An O atom (bonded to 1 In, 1 Ga and 1 Zn; 2.71 Å from the defect) at an O vacancy holding one H (charge -1; as H on metal; the missing O was bonded to 1 In, 1 Ga and 2 Zn; nearest metals Zn at 1.6 Å, Zn at 1.9 Å, Ga at 2.2 Å, In at 2.6 Å and Ga at 3.0 Å) in a-InGaZnO$_{4}$ (cooling rate 3 K/ps) was studied in HSE06 on r²SCAN geometries (remark: such values missed their lab check; a learned potential made the glass; metals trap two of the electrons, and in HSE06 such forms are almost never as stable as charge +1), where its ¹⁷O NMR quadrupolar coupling parameter C_Q equals 4.48 MHz.